## Ag₂PdSn (space group No. 156)
PBEsol results
remark: doubtful
electronic DOS in a window of about ±0.2 eV centered on the Fermi energy: 0.371 states/eV per atom
⟨vF⟩: 6.930 10⁵ m/s

## Zn₄SO₃ (space group No. 215), N replacing O (NO), site fraction 1/12
PBE results
net spin magnetic moment per cell: 1 μB
maximum local spin moment: 0.326 μB

## ScGaAlN3 (space group P3m1), Zr substituting for Sc, 1 in 4
PBE results
a-axis length: 3.050 Å
lattice parameter c: 7.457 Å
average distance from the dopant site to its 6 nearest neighbors: 2.224 Å
per-atom volume change ΔV/V0: 0.837 %

## tetragonal CsO2 (space group I4/mmm)
MACE-MPA-0 (machine-learned potential) results
formation energy from the elements: -1.1 eV atom⁻¹
lab value: formation enthalpy = -286.2 kJ/mol (single crystal, 298 K)